GaAl2P3 (gallium aluminum phosphide) [C222] / DFT (PBEsol) (remark: without LO-TO splitting) / top zone-centre optical mode 444 1/cm
Ba6NaCd2In3 [Immm], +2% biaxial strain in the (010) plane / PET-OMAD-S (machine-learned potential) (remark: without LO-TO splitting) / top zone-centre optical mode 121 1/cm
Mg6GeO8 [Fm-3m], -3% biaxial strain in the (001) plane / r2SCAN meta-GGA (remark: without LO-TO splitting) / top zone-centre optical mode 648 1/cm
intermetallic BaAlSn [P-6m2] / PET-OMat-S (machine-learned potential) (remark: without LO-TO splitting) / top zone-centre optical mode 296 1/cm
Mg2Cd2HgTe5 [R3m] / PET-MAD-S 1.6 (machine-learned potential) (remark: without LO-TO splitting) / top zone-centre optical mode 279 1/cm
WV3N4 [Pmm2] / MACE-MPA-0 (machine-learned potential) (remark: without LO-TO splitting) / top zone-centre optical mode 451 1/cm
MgPb2HgTe4 (magnesium lead mercury telluride) [Pm] / PET-OMat-S (machine-learned potential) (remark: without LO-TO splitting) / top zone-centre optical mode 232 1/cm
intermetallic ZrTiPd [P4/nmm], -0.8% biaxial strain in the (001) plane / MACE-MPA-0 (machine-learned potential) (remark: without LO-TO splitting) / top zone-centre optical mode 277 1/cm
ordered Hf0.5Ti0.5Fe2 [F-43m] / SevenNet-0 (machine-learned potential) (remark: without LO-TO splitting) / top zone-centre optical mode 327 1/cm
ZnGa4P4S [R3m] / r2SCAN meta-GGA (remark: without LO-TO splitting) / top zone-centre optical mode 385 1/cm
Ti3NiPd2Ge3 (titanium nickel palladium germanide) [Amm2], +4.5% uniaxial strain along [100], other dimensions held / DFT (PBEsol) (remark: without LO-TO splitting) / top zone-centre optical mode 265 1/cm
MgGa2Se2Te2 [C2] / DFT (PBEsol) (remark: without LO-TO splitting) / top zone-centre optical mode 266 1/cm